Computed values

Task: estimate the HISS result for a Si dangling bond (backed by two Si and one O) near the interface of SiO2 on Si(001) (1.2 Å into the Si from interface 1, total charge 0, reaction: Si-H + HCl → Si-Cl + H2) (remark: one path at one site in one model; not checked against measurements).
Answer: ETS − [E(neutral passivated site) + E(HCl, gas)] 1.69 eV, EFS relative to isolated neutral passivated site + HCl(g) -0.67 eV and reaction energy for infinitely separated reactants and products -0.67 eV